Computed values

scalar-relativistic r2SCAN predicts that an isolated system of one neutral rubidium atom and one neutral silver atom (lowest-energy state found, with respect to the isolated atoms) (remark: not checked against measurements) has an E_int at R = 1.3 Å of 53.48 eV, an E_int at R = 1.4 Å of 35.31 eV, an E_int at R = 1.5 Å of 23.33 eV, an E_int at R = 1.6 Å of 15.37 eV, an E_int at R = 1.8 Å of 6.481 eV and an E_int at R = 2 Å of 2.393 eV.

HSE06 ΔSCF on r2SCAN+rVV10 geometries predicts that a surface Al atom (bonded to 6 O; 0.7 Å below the adsorbate-free surface's top heavy atom) beside the adsorbed product of the step SiMe2(NMe2)2 → SiMe2(NMe2)* + NMe2* on bare α-Al2O3(0001) (coverage 0.73 per nm²) (remark: its lab check passed, but had no case like this; the product may have lower forms) has a XPS chemical shift of Al 2p3/2 from the substrate component of 0.20 eV.

LDA gives wurtzite Al0.67Sc0.33N with Gd on 2.08% of the cation sites (stress-free, one quasi-random Al31Sc16GdN48 cell, uniform polarization reversal through the layered hexagonal structure) (remark: the same calculation in r2SCAN+rVV10 missed its lab check; real films switch at far lower fields) an E_c (intrinsic, max. path slope, forward) of 8.7 MV/cm and an intrinsic switching field from the maximum slope of the energy path, backward of 9.1 MV/cm.

ωB97M-V//ωB97X-D3(BJ) predicts that gaseous TiCl2(NEtMe) (name: dichloro(ethylmethylamido)titanium) has a cation energy change on optimisation from the neutral molecule's geometry (cation isomerises) of -0.39 eV and an anion relaxation energy (E_relaxed − E_neutral geometry) of -0.45 eV.

PBEsol on r2SCAN+rVV10 geometries predicts that V_O at the 180° (010) domain wall in orthorhombic Pca2_1 Hf₀.₅Zr₀.₅O₂ (with the tetragonal pattern reversed and the polar layers in register, which is locally Pbca, cations ordered in planes that alternate along c, charge +2, defect at (0.25, 0.75, 0.25) of the non-polar parent's cell, 3-fold O site, one defect per 53 Å² of wall) (remark: not checked against measurements; uncorrected for its images' field, which can attract the wall) has a defect-to-DW binding energy (positive means attraction) of -0.002 eV and an absolute value of the defect energy difference between the two domains of 0.001 eV.

r2SCAN+rVV10 gives a 4-atom Sn cluster on bare Si(100), with buckled dimers (p(2×2)) (unreacted with the surface) (remark: this method missed its lab check; the flat form isn't level) an energy of the heaped or upright form less the flat-lying form of 1.09 eV.

r2SCAN on r2SCAN+rVV10 geometries predicts that reacted CF2 (inserted into a surface Si-O bond) on dried amorphous SiO2, with strained, exposed Si and 1.4 free OH per nm² (coverage 0.69 per nm²) (remark: one small patch, and a learned potential made the glass; the surface is metastable, as it has a lower form; other products may be lower) has an adsorbate-induced vacuum level shift relative to the adsorbate-free surface of 0.07 eV.

r2SCAN predicts that a Ga atom (neighbours O at 1.80, 1.84, 1.84 and 1.85 Å; nearest metal Zn at 2.79 Å; 3.42 Å from the defect) at an O vacancy holding one H (charge 0; as H on metal; the missing O was bonded to 1 Ga and 3 Zn; nearest metals Zn at 1.7 Å, Zn at 2.0 Å, Ga at 2.2 Å, Zn at 2.7 Å and Ga at 3.3 Å) in a-Ga-Zn-O (cation ratio Ga:Zn = 1:1) (remark: a learned potential made the glass; this form is never the stable one in HSE06) has a s-projected atomic spin population (PAW sphere) of -0.002 electrons, a p component of the local spin magnetization in the PAW sphere of -0.003 electrons and a d spin density integrated over the atom's PAW sphere of 0.000 electrons.

rev-vdW-DF2 gives the elementary step CH₃C(CH₂)NCCH* → CH₃C(CH)NCCH* + H* at the Co/Si-terminated (100) surface of CoSi (remark: this method missed its lab check) an activation energy (E_a) relative to the adsorbed reactant state of 0.71 eV.

rev-vdW-DF2 predicts that BHCl₂ on Mo(321) (remark: some starts fell apart, so it may be short-lived) has a vibrational zero-point energy change accompanying adsorption of -0.01 eV, a net atoms-in-molecules (AIM) charge of the adsorbate of -0.95 e, an adsorbate-induced work function change, one adsorbate per 1.11 nm² of -0.02 eV and a highest harmonic wavenumber of the adsorbate of 2004 cm⁻¹.

harmonic transition-state theory on r2SCAN+rVV10//rev-vdW-DF2 predicts that the reaction SiF₂I₂* → SiF₂I* + I* on Ru/Si-terminated CsCl-type RuSi(110) (remark: the same calculation in rev-vdW-DF2 missed its lab check on barriers; an adsorbed state has a lower form, perhaps behind a barrier; it probably has a faster way to split) has a log10 of the rate constant of the forward reaction in s⁻¹ at 200 °C of 8.7, a log10 of the rate constant of the forward reaction in s⁻¹ at 300 °C of 9.5 and a log10 of the rate constant of the forward reaction in s⁻¹ at 400 °C of 10.1.

r2SCAN+rVV10 gives regular In-O bond near the a-Al₂O₃/a-InGaZnO₄ interface (2.0 Å into the amorphous InGaZnO4 from interface 1, total charge 0, reaction: In-O + NH3 → In-NH2 + H-O) (remark: one path at one site in one model; the bonds that change differ from those named; an end point may not be fully relaxed; not checked against measurements) a ΔE_IS vs. neutral site + NH₃(g) of -0.34 eV.